First-principles data

Cl atom transfer from adsorbed SiHCl2 to the Si-terminated Mo5Si3(110) surface, leaving SiHCl* was studied in RPBE//rev-vdW-DF2, where its intrinsic activation energy of the surface step, from the adsorbed reactant equals 0.82 eV.
the reaction HCN* → CH* + N* on Ru(10-15) was studied in rev-vdW-DF2 (remark: this method missed its lab check), where its intrinsic activation energy of the surface step, from the adsorbed reactant equals 0.88 eV and its ETS − E(gas-phase reactant) equals -1.81 eV.